DFT results

compound, space group, method, root-mean-square Fermi velocity [10⁵ m/s], plasma frequency along a [eV], plasma frequency along b [eV], plasma frequency along c [eV]
cubic Cu12Pd3Si4, "I-43d, no. 220", r2SCAN, 3.11, 2.50, 2.50, 2.50
tetragonal Ga3Li3Ge, "P-4m2, no. 115", r2SCAN, 5.91, 1.73, 1.73, 1.74